r²SCAN+rVV10 predicts that C₁₀H₁₆O (space group P2₁, No. 4) has an average atomic basin volume of carbon from Bader analysis of 8.1 Å^3, an average atomic basin volume of hydrogen from Bader analysis of 6.6 Å^3 and an average atomic basin volume of oxygen from Bader analysis of 18.7 Å^3.

r²SCAN+rVV10 gives KTl2SrBr5 (space group Cmc21) an average atomic basin volume of potassium from Bader analysis of 21.6 Å^3, an average atomic basin volume of thallium from Bader analysis of 33.8 Å^3, an average atomic basin volume of strontium from Bader analysis of 19.4 Å^3 and an average atomic basin volume of bromine from Bader analysis of 41.9 Å^3.

DFT-r2SCAN predicts that SrAc2PtO6 (space group P21/c) has an average atomic basin volume of strontium from Bader analysis of 15.0 Å^3, an average atomic basin volume of platinum from Bader analysis of 12.5 Å^3, an average atomic basin volume of actinium from Bader analysis of 21.8 Å^3 and an average atomic basin volume of oxygen from Bader analysis of 13.7 Å^3.

DFT-r2SCAN predicts that CaAg₂Ga₂ (space group P4/nmm, No. 129) has an average atomic basin volume of calcium from Bader analysis of 14.9 Å^3, an average atomic basin volume of silver from Bader analysis of 23.8 Å^3 and an average atomic basin volume of gallium from Bader analysis of 20.0 Å^3.

DFT-r2SCAN gives Ca₂MgSi₂ (space group C2/m, No. 12) an average atomic basin volume of calcium from Bader analysis of 15.4 Å^3, an average atomic basin volume of magnesium from Bader analysis of 7.5 Å^3 and an average atomic basin volume of silicon from Bader analysis of 39.3 Å^3.

DFT-r2SCAN gives AuPa(PO₄)₂ (space group C2/m, No. 12) an average atomic basin volume of gold from Bader analysis of 32.6 Å^3, an average atomic basin volume of protactinium from Bader analysis of 15.9 Å^3, an average atomic basin volume of phosphorus from Bader analysis of 2.9 Å^3 and an average atomic basin volume of oxygen from Bader analysis of 17.2 Å^3.

DFT-r2SCAN gives Ca₂InSn₂ (space group P4/mbm, No. 127) an average atomic basin volume of calcium from Bader analysis of 15.8 Å^3, an average atomic basin volume of indium from Bader analysis of 35.3 Å^3 and an average atomic basin volume of tin from Bader analysis of 38.2 Å^3.

r²SCAN+U predicts that In₂CrVO₆ (space group R3, No. 146) has an average atomic basin volume of indium from Bader analysis of 11.9 Å^3, an average atomic basin volume of chromium from Bader analysis of 7.8 Å^3, an average atomic basin volume of vanadium from Bader analysis of 7.9 Å^3 and an average atomic basin volume of oxygen from Bader analysis of 12.0 Å^3.

DFT-r2SCAN predicts that Y₂NiAu₃Al₄ (space group P4̄m2, No. 115) has an average atomic basin volume of yttrium from Bader analysis of 16.1 Å^3, an average atomic basin volume of nickel from Bader analysis of 20.3 Å^3, an average atomic basin volume of gold from Bader analysis of 33.5 Å^3 and an average atomic basin volume of aluminum from Bader analysis of 8.5 Å^3.

DFT-r2SCAN predicts that Sr₁₀Si₁₀O (space group Immm, No. 71) has an average atomic basin volume of strontium from Bader analysis of 20.7 Å^3, an average atomic basin volume of silicon from Bader analysis of 33.3 Å^3 and an average atomic basin volume of oxygen from Bader analysis of 16.2 Å^3.

DFT-r2SCAN predicts that LaCm4N5 (space group I4) has an average atomic basin volume of lanthanum from Bader analysis of 18.9 Å^3, a mean atomic basin volume of curium from Bader analysis of 18.1 Å^3 and an average atomic basin volume of nitrogen from Bader analysis of 14.9 Å^3.

DFT-r2SCAN predicts that Mn3P2 (space group C2/m) has an average atomic basin volume of manganese from Bader analysis of 10.7 Å^3 and an average atomic basin volume of phosphorus from Bader analysis of 17.9 Å^3.

r²SCAN+rVV10 predicts that Rb2PaNpTe4 (space group P2/m) has an average atomic basin volume of rubidium from Bader analysis of 29.6 Å^3, an average atomic basin volume of protactinium from Bader analysis of 24.8 Å^3, an average atomic basin volume of neptunium from Bader analysis of 24.4 Å^3 and an average atomic basin volume of tellurium from Bader analysis of 48.8 Å^3.

DFT-r2SCAN gives FrP₂IO₈ (space group C2/m, No. 12) an average atomic basin volume of francium from Bader analysis of 41.6 Å^3, an average atomic basin volume of phosphorus from Bader analysis of 3.0 Å^3, an average atomic basin volume of iodine from Bader analysis of 12.6 Å^3 and an average atomic basin volume of oxygen from Bader analysis of 16.6 Å^3.

DFT-r2SCAN gives LiAc₂NbO₆ (space group P2₁/c, No. 14) an average atomic basin volume of lithium from Bader analysis of 3.1 Å^3, an average atomic basin volume of actinium from Bader analysis of 20.6 Å^3, an average atomic basin volume of niobium from Bader analysis of 8.6 Å^3 and an average atomic basin volume of oxygen from Bader analysis of 13.6 Å^3.

DFT-r2SCAN gives Fe₃Al₉Si (space group P6₃/mmc, No. 194) an average atomic basin volume of iron from Bader analysis of 24.1 Å^3, an average atomic basin volume of aluminum from Bader analysis of 10.0 Å^3 and an average atomic basin volume of silicon from Bader analysis of 16.2 Å^3.

r²SCAN+rVV10 predicts that C14H9NOS (space group P21) has an average atomic basin volume of carbon from Bader analysis of 10.5 Å^3, an average atomic basin volume of hydrogen from Bader analysis of 6.2 Å^3, an average atomic basin volume of oxygen from Bader analysis of 17.9 Å^3, an average atomic basin volume of nitrogen from Bader analysis of 24.8 Å^3 and an average atomic basin volume of sulfur from Bader analysis of 24.4 Å^3.

DFT-r2SCAN gives Pd₇GaTe₂ (space group I4/mmm, No. 139) an average atomic basin volume of palladium from Bader analysis of 17.3 Å^3, an average atomic basin volume of gallium from Bader analysis of 12.1 Å^3 and an average atomic basin volume of tellurium from Bader analysis of 21.9 Å^3.

DFT-r2SCAN gives Y₄RuCu (space group C2/c, No. 15) an average atomic basin volume of yttrium from Bader analysis of 21.3 Å^3, an average atomic basin volume of ruthenium from Bader analysis of 31.6 Å^3 and an average atomic basin volume of copper from Bader analysis of 36.1 Å^3.

r²SCAN+U predicts that Y₂CrO₅ (space group Pnma, No. 62) has an average atomic basin volume of yttrium from Bader analysis of 12.5 Å^3, an average atomic basin volume of chromium from Bader analysis of 7.7 Å^3 and an average atomic basin volume of oxygen from Bader analysis of 14.4 Å^3.

DFT-r2SCAN predicts that YCoGa (space group Pnma, No. 62) has an average atomic basin volume of yttrium from Bader analysis of 15.9 Å^3, an average atomic basin volume of cobalt from Bader analysis of 18.1 Å^3 and an average atomic basin volume of gallium from Bader analysis of 20.6 Å^3.

DFT-r2SCAN predicts that Ti₃Rh₁₂Sn (space group P4/mmm, No. 123) has an average atomic basin volume of titanium from Bader analysis of 8.9 Å^3, an average atomic basin volume of rhodium from Bader analysis of 15.6 Å^3 and an average atomic basin volume of tin from Bader analysis of 14.1 Å^3.

DFT-r2SCAN predicts that MgCo6As3P (space group Amm2) has an average atomic basin volume of magnesium from Bader analysis of 5.5 Å^3, an average atomic basin volume of cobalt from Bader analysis of 11.1 Å^3, an average atomic basin volume of arsenic from Bader analysis of 16.5 Å^3 and an average atomic basin volume of phosphorus from Bader analysis of 15.3 Å^3.

DFT-r2SCAN predicts that Hf₃Ni₂Pt₂As₄ (space group Pm, No. 6) has an average atomic basin volume of hafnium from Bader analysis of 13.3 Å^3, an average atomic basin volume of nickel from Bader analysis of 12.5 Å^3, an average atomic basin volume of platinum from Bader analysis of 21.1 Å^3 and an average atomic basin volume of arsenic from Bader analysis of 19.9 Å^3.

r²SCAN+rVV10 gives K₂SnBi₂ (space group C2/m, No. 12) an average atomic basin volume of potassium from Bader analysis of 23.6 Å^3, an average atomic basin volume of tin from Bader analysis of 38.5 Å^3 and an average atomic basin volume of bismuth from Bader analysis of 49.0 Å^3.

DFT-r2SCAN predicts that Pt₂ZnAl (space group P4/mmm, No. 123) has an average atomic basin volume of platinum from Bader analysis of 20.7 Å^3, an average atomic basin volume of zinc from Bader analysis of 10.2 Å^3 and an average atomic basin volume of aluminum from Bader analysis of 5.3 Å^3.

r²SCAN+rVV10 predicts that FrLaMnSe3 (space group Cmcm) has an average atomic basin volume of francium from Bader analysis of 43.8 Å^3, an average atomic basin volume of lanthanum from Bader analysis of 21.9 Å^3, an average atomic basin volume of manganese from Bader analysis of 15.0 Å^3 and an average atomic basin volume of selenium from Bader analysis of 40.2 Å^3.

DFT-r2SCAN gives In₅GaS₆ (space group P2₁/m, No. 11) an average atomic basin volume of indium from Bader analysis of 21.0 Å^3, an average atomic basin volume of gallium from Bader analysis of 23.6 Å^3 and an average atomic basin volume of sulfur from Bader analysis of 28.7 Å^3.

DFT-r2SCAN predicts that Sc₃Os₂Al (space group P4/mmm, No. 123) has an average atomic basin volume of scandium from Bader analysis of 10.3 Å^3, an average atomic basin volume of osmium from Bader analysis of 25.4 Å^3 and an average atomic basin volume of aluminum from Bader analysis of 23.2 Å^3.

r²SCAN+U gives LiAgNiF₄ (space group Imma, No. 74) an average atomic basin volume of lithium from Bader analysis of 3.2 Å^3, an average atomic basin volume of silver from Bader analysis of 20.3 Å^3, an average atomic basin volume of nickel from Bader analysis of 9.2 Å^3 and an average atomic basin volume of fluorine from Bader analysis of 13.7 Å^3.

DFT-r2SCAN gives LiY₂Ti₂O₅S₂ (space group Immm, No. 71) an average atomic basin volume of lithium from Bader analysis of 3.4 Å^3, an average atomic basin volume of yttrium from Bader analysis of 13.1 Å^3, an average atomic basin volume of titanium from Bader analysis of 7.4 Å^3, an average atomic basin volume of oxygen from Bader analysis of 14.5 Å^3 and an average atomic basin volume of sulfur from Bader analysis of 24.6 Å^3.

r²SCAN+rVV10 gives In₂SnSb₃ (space group Cc, No. 9) an average atomic basin volume of indium from Bader analysis of 28.4 Å^3, an average atomic basin volume of tin from Bader analysis of 32.3 Å^3 and an average atomic basin volume of antimony from Bader analysis of 41.7 Å^3.